Simulation summary

formula; method; remark; result
AlN (0001) with a MgGa₂ overlayer; r²SCAN with HSE06 band edges; this method failed its lab check; "n-type SBH 2.45 eV; p-type SBH 3.16 eV"
Si (100) with an Y₃Si₅ overlayer; r2SCAN; -; interfacial energy γ 1.09 J/m^2